First-principles data

Within DFT-r2SCAN, Ba2Be2HfO6 in C222 is found to have a ΔHf of -3.22 eV per atom.
OsC2O2I2 in C2/c was studied in r2SCAN+D3, where its average volume per atom equals 23.5 Å^3/atom.